DFT results

* LuScCu2O2Se2 [P4mm], -3% [110] uniaxial strain: HSE06 theoretical band gap 2.3 eV
* ordered NaLiMg0.5Zn0.5Te2 [Cm], +2.4% [010] uniaxial strain: HSE06 distance from Na to its farthest first-shell neighbor 3.669 Å, average strain perpendicular to the loading direction -0.651 %
* Sr2La2ZnW2O12 [R-3m]: r²SCAN electron band mass 1.85 m_0
* CdSnP2 [P-4m2]: PBEsol B0 65 GPa
* In2GaAs3 [C2/m], constrained to the In2GaSb3 lattice: PBEsol R(589 nm) 61.37 %, n at 589 nm 3.670, extinction coefficient k at 589 nm 4.023, n at 193 nm 0.768, extinction coefficient k at 193 nm 2.058
* LiAg3 [Pm-3m], constrained to the PtAg3 lattice: WC average DOS within approximately ±0.2 eV of the Fermi level 0.277 states/eV per atom, Fermi velocity averaged over the Fermi surface 9.760 10⁵ m/s
* Sc2TiInO6 [R3]: LAK average DOS within approximately ±0.2 eV of the Fermi level 0.368 states/eV per atom, spin polarization around the Fermi energy 100 %, largest on-site spin moment 0.794 μB
* C18H10Cl2O2S2 [P-1], -1.5% uniaxial strain along [100]: PET-OMAD-S+D3(BJ) (machine-learned potential) E_strain 0.120 meV per atom, applied uniaxial stress (σ > 0 for tension) -0.159 GPa
* BeHgGe2P4 [Aem2]: HSE06 theoretical band gap 1.2 eV
* Hf3Zr2RuN6 [P3m1]: HISS theoretical band gap 0.0 eV
* InSnS [R-3m]: r2SCAN+rVV10 average DOS within approximately ±0.2 eV of the Fermi level 0.102 states/eV per atom
* ordered Ge1.25Si1.75C [Pm], external pressure of 5 GPa: GFN1-xTB (tight binding) average DOS within approximately ±0.4 eV of the Fermi level 0.084 states/eV per atom
* GdAg2In [Pm-3m]: r²SCAN net spin moment 1.9 μB/atom
* AlB4P5 [R3m]: r²SCAN volume per atom 13 Å³ per atom
* C8H6S2 [P21/c]: r2SCAN+D3(BJ) (remark: without LO-TO splitting) ω_max(Γ) 3246 1/cm
* Ca2Rh [Pnma]: OFR2 (remark: doubtful: it includes the strain energy of another functional's geometry) E_f -0.2 eV atom⁻¹